Calculated properties

## Ag2ZnCl4 (I-4), neutral silver-on-zinc antisite, simulation box of 35 atoms
HSE06 results
theoretical width of the largest electronic gap close to E_F: 3.024 eV
theoretical E_gap (HOMO-LUMO): 0.469 eV
total spin magnetic moment of the cell: 1 μB
maximum spin magnetic moment on a single atom: 0.264 μB